Calculated properties

## NaTl$_2$ScF$_6$ (Fm$\bar{3}$m)
DFT-HSE06 results
theoretical direct gap E$_g$^dir: 5.72 eV

## Cs$_4$Zn$_2$PbSn (Pmmn)
DFT-HSE06 results
theoretical direct gap E$_g$^dir: 0.83 eV
theoretical band gap in the presence of spin-orbit coupling: 0.83 eV
theoretical density: 4.49 g/cm³
energy relative to competing phases: 1 meV atom⁻¹